Simulation summary

With r2SCAN meta-GGA, we obtain for Sb$_{2}$Th in P4/nmm ((110) plane strained biaxially by +1.5%) a lowest zone-center optical phonon frequency (negative if imaginary) of 46.68 cm^-1. With SevenNet-0 (machine-learned potential), we obtain for KP$_{2}$ in Fd$\bar{3}$m a lowest zone-center optical phonon frequency (negative if imaginary) of -474.6 cm^-1. Calculations on AsGaInP in R3m ((0001) plane strained biaxially by -0.5%) with GGA-PBE yield a lowest zone-center optical phonon frequency (negative if imaginary) of 55.87 cm^-1. Calculations on ε-FeSi (+2.4% [001] uniaxial strain) with GGA-PBE yield a lowest zone-center optical phonon frequency (negative if imaginary) of 199.8 cm^-1. With GGA-PBEsol, we obtain for HfN$_{3}$Zr$_{2}$ in I4/mmm a lowest zone-center optical phonon frequency (negative if imaginary) of 145.5 cm^-1. With PET-MAD-S 1.6 (machine-learned potential), we obtain for LiBaP in P-6m2 a lowest zone-center optical phonon frequency (negative if imaginary) of 116.0 cm^-1. With MACE-MPA-0 (machine-learned potential), we obtain for Bi$_{2}$CoFeO$_{6}$ in R3 a lowest zone-center optical phonon frequency (negative if imaginary) of 66.40 cm^-1. With MACE-MPA-0 (machine-learned potential), we obtain for AlGa$_{3}$H$_{4}$Si$_{4}$Sr$_{4}$ in P3m1 a lowest zone-center optical phonon frequency (negative if imaginary) of 89.47 cm^-1. Calculations on Li$_{2}$O in Pn$\bar{3}$m (at 2 GPa) with PET-OMat-S (machine-learned potential) yield a lowest zone-center optical phonon frequency (negative if imaginary) of -182.9 cm^-1. With r2SCAN meta-GGA, we obtain for TiTaC2 in Pmmn a lowest zone-center optical phonon frequency (negative if imaginary) of 121.3 cm^-1. With GGA-PBEsol, we obtain for BaSr2Ti3O9 in P-3m1 a lowest zone-center optical phonon frequency (negative if imaginary) of -113.7 cm^-1. Calculations on AlFeO$_{3}$ in R32 with PET-OMat-S (machine-learned potential) yield a lowest zone-center optical phonon frequency (negative if imaginary) of 194.1 cm^-1. Calculations on delta′-NNb in P6$_{3}$/mmc with r2SCAN meta-GGA yield a lowest zone-center optical phonon frequency (negative if imaginary) of 174.6 cm^-1. With PET-OMat-S (machine-learned potential), we obtain for Ru3Fe2AlO9 in Cmmm (remark: not the ground state) a lowest zone-center optical phonon frequency (negative if imaginary) of -214.6 cm^-1. With PET-MAD-S 1.6 (machine-learned potential), we obtain for Al2Pb in P-3m1 a lowest zone-center optical phonon frequency (negative if imaginary) of 18.73 cm^-1. Calculations on 2H-SiC in P63mc (-1.5% uniaxial strain along [0001], other dimensions held) with r2SCAN meta-GGA yield a lowest zone-center optical phonon frequency (negative if imaginary) of 271.0 cm^-1. With SevenNet-0 (machine-learned potential), we obtain for CuZn2O3 in Cm a lowest zone-center optical phonon frequency (negative if imaginary) of 55.07 cm^-1. Calculations on Hg$_{4}$Se$_{3}$Te in Cm with Stillinger-Weber (force field) yield a lowest zone-center optical phonon frequency (negative if imaginary) of 42.42 cm^-1. Calculations on AlInMgO$_{4}$ in R3m with GGA-PBE yield a lowest zone-center optical phonon frequency (negative if imaginary) of 117.7 cm^-1. Calculations on As$_{2}$Ga$_{2}$In$_{3}$P$_{3}$ in R3m (at 1 GPa) with GGA-PBEsol yield a lowest zone-center optical phonon frequency (negative if imaginary) of 36.04 cm^-1. Calculations on GeMg$_{2}$O$_{6}$Sn in R3 with rigid-ion Morse (force field) yield a lowest zone-center optical phonon frequency (negative if imaginary) of 179.7 cm^-1. With r2SCAN meta-GGA, we obtain for MgO$_{5}$Zn$_{4}$ in C2/m ((001) plane strained biaxially by -1%) a lowest zone-center optical phonon frequency (negative if imaginary) of 130.5 cm^-1, a one-third of the trace of the high-frequency dielectric tensor of 4.319 and a mean long-wavelength refractive index of 2.078. With SevenNet-l3i5 (machine-learned potential), we obtain for CsCl-type AlRu (-2.4% [001] uniaxial strain) a lowest zone-center optical phonon frequency (negative if imaginary) of 237.2 cm^-1. Calculations on anatase-type ZrO2 in I41/amd with MACE-MPA-0 (machine-learned potential) yield a lowest zone-center optical phonon frequency (negative if imaginary) of 113.1 cm^-1.